Formula; Space group; System; Functional; Remark; Result
TiSi; #65; under biaxial strain of +1.5% in the (001) plane; PET-OMat-S (machine-learned potential); -; lowest optical-branch frequency at the BZ center (negative for an imaginary mode) 146.1 cm-1
Li2HgBi; #216; -; AM05; -; lowest optical-branch frequency at the BZ center (negative for an imaginary mode) 68.70 cm-1
MgHf; #166; -; DFT-r2SCAN; -; lowest optical-branch frequency at the BZ center (negative for an imaginary mode) 112.4 cm-1
SrHfSe6; -; sheet; PET-MAD-S 1.6 (machine-learned potential); -; lowest optical-branch frequency at the BZ center (negative for an imaginary mode) 33.11 cm-1
SiO2; #180; +1% strain along [0001], no Poisson relaxation; DFT-PBE; doubtful; lowest optical-branch frequency at the BZ center (negative for an imaginary mode) -25.77 cm-1
MoSSe; -; sheet; Stillinger-Weber (force field); -; lowest optical-branch frequency at the BZ center (negative for an imaginary mode) 124.8 cm-1
In4Al2N5P; #8; -; PET-OMAD-S (machine-learned potential); -; lowest optical-branch frequency at the BZ center (negative for an imaginary mode) 66.92 cm-1
SnSeTe; #160; at the lattice parameters of MoSeTe; rev-vdW-DF2; -; lowest optical-branch frequency at the BZ center (negative for an imaginary mode) 59.08 cm-1
KNbS3; #160; -; DFT (LDA); -; lowest optical-branch frequency at the BZ center (negative for an imaginary mode) 89.42 cm-1
ZrTiCo2As2; #115; -; PET-OMat-S+D3(BJ) (machine-learned potential); -; lowest optical-branch frequency at the BZ center (negative for an imaginary mode) 147.4 cm-1
CuZn2GaS4; I-42m; +2% uniaxial strain along [001], other dimensions held; DFT-r2SCAN; -; "lowest optical-branch frequency at the BZ center (negative for an imaginary mode) 88.08 cm-1; mean high-frequency relative permittivity 6.324; directionally averaged long-wavelength refractive index 2.515"
L12 CuNi3; -; -; DFT-PBE; -; lowest optical-branch frequency at the BZ center (negative for an imaginary mode) 168.8 cm-1